Computed values

When Cu2MgSiS4 (orthorhombic, Pmn21) is measured, the density is 3.392 g/cm³ (from X-ray cell). r2SCAN+rVV10 predicts that Cu2MgSiS4 (I-42m) has a ρ_calc of 3.48 g/cc, a decomposition energy (negative if stable) of 8 meV atom⁻¹ and an atomization energy per atom of 4.24 eV per atom.
Measurements on CdIn2Se4 (tetragonal pseudocubic, P-42m) find a density of 5.54 g/cm³. r2SCAN+rVV10 predicts that CdIn2Se4 (cadmium indium selenide) (I-42m) has a ρ_calc of 5.49 g/cc, a decomposition energy (negative if stable) of -24 meV atom⁻¹ and an atomization energy per atom of 3.19 eV per atom.
r2SCAN+rVV10 gives Nb3C2 (R-3m) a ρ_calc of 7.79 g/cc, a decomposition energy (negative if stable) of 13 meV atom⁻¹, an atomization energy per atom of 7.80 eV per atom and a density of states at the Fermi level of 0.34 per eV per atom.
r2SCAN+rVV10 predicts that Mg4ZnS5 (R3m) has a ρ_calc of 2.45 g/cc, a decomposition energy (negative if stable) of 57 meV atom⁻¹ and an atomization energy per atom of 3.93 eV per atom.
In experiments on CaGeO3 (P-1), the density is 3.75 g/cm³ (wollastonite type). r2SCAN gives calcium metagermanate wollastonite (P-1) a ρ_calc of 3.69 g/cc, a decomposition energy (negative if stable) of 12 meV atom⁻¹ and an atomization energy per atom of 5.42 eV per atom.
r2SCAN predicts that In2Ga4O9 (C2/m) has a ρ_calc of 6.17 g/cc, a decomposition energy (negative if stable) of 9 meV atom⁻¹ and an atomization energy per atom of 4.78 eV per atom.
r2SCAN+rVV10 gives Ca3MgTe4 (Cmmm) a ρ_calc of 4.44 g/cc, a decomposition energy (negative if stable) of 32 meV atom⁻¹ and an atomization energy per atom of 3.97 eV per atom.
r2SCAN gives In3AlN4 (Pmn21) a ρ_calc of 6.30 g/cc, a decomposition energy (negative if stable) of 16 meV atom⁻¹ and an atomization energy per atom of 4.21 eV per atom.
r2SCAN+U gives NiAsO3 (P-1) a ρ_calc of 5.07 g/cc and a decomposition energy (negative if stable) of 60 meV atom⁻¹.
r2SCAN+rVV10 predicts that CaGeTe2 (Pm) has a ρ_calc of 5.00 g/cc, a decomposition energy (negative if stable) of 46 meV atom⁻¹ and an atomization energy per atom of 3.76 eV per atom.
PBEsol gives Ti5NbC3 (C2/m) a ρ_calc of 5.21 g/cc, a decomposition energy (negative if stable) of 40 meV atom⁻¹ and a density of states at the Fermi level of 0.64 per eV per atom.
r2SCAN gives W2Mo3Si3 (Ibam) a ρ_calc of 10.80 g/cc, a decomposition energy (negative if stable) of 19 meV atom⁻¹, an atomization energy per atom of 6.15 eV per atom and a density of states at the Fermi level of 0.47 per eV per atom.